Computed values

r²SCAN+D3(BJ)-ATM run on Zr2Ag3(100) surface in P4/nmm, No. 129, 5.2 Å slab finished: E_vac − EF = 3.74 eV
r2SCAN meta-GGA run on Ru5Pt in P-6m2, (11-20) surface, 4.1 Å film finished: E_vac − EF = 4.62 eV
DFT (PBEsol) run on face-centered cubic Ru(110) surface, 16.0 Å slab finished: E_vac − EF = 4.47 eV [lab value: Ru (hcp, P63/mmc): work function = 4.52 eV (photoelectric)]
HISS run on CaPdAuGa2(100) surface in P4/nmm, No. 129, 6.3 Å slab finished: E_vac − EF = 3.71 eV
SOGGA run on LaZrCu(001) surface in Cmcm, No. 63, 4.9 Å slab finished: E_vac − EF = 3.04 eV
optB88-vdW run on B20 PdAl(110) surface, 10.3 Å slab finished: E_vac − EF = 4.60 eV
DFT (PBEsol) run on U2RuC2(001) surface in I4/mmm, No. 139, 18.5 Å slab finished: E_vac − EF = 3.25 eV
DFT (PBEsol) run on RuPtNi3Al5(110) surface in P4mm, No. 99, 4.2 Å slab finished: E_vac − EF = 4.87 eV
GAM run on V2Au(001) surface in C2/m, No. 12, 17.7 Å slab finished: E_vac − EF = 4.44 eV
DFT (PBEsol) run on Mg6RhAg(100) surface in I4/mmm, No. 139, 11.4 Å slab finished: E_vac − EF = 3.95 eV
r2SCAN meta-GGA run on TaMoNiAl in F-43m, (110) surface, 4.3 Å film finished: E_vac − EF = 4.42 eV
HSE06 hybrid DFT run on Ti2Ta2Ru3Cu(11-20) surface in R3m, No. 160, 6.6 Å slab finished: E_vac − EF = 4.54 eV